Computed values

When the (100) face of Fe$_2$Ru$_2$CuGa$_7$ (C2, no. 5) is calculated with r2SCAN meta-GGA, the surface energy σ is 1.24 J/m².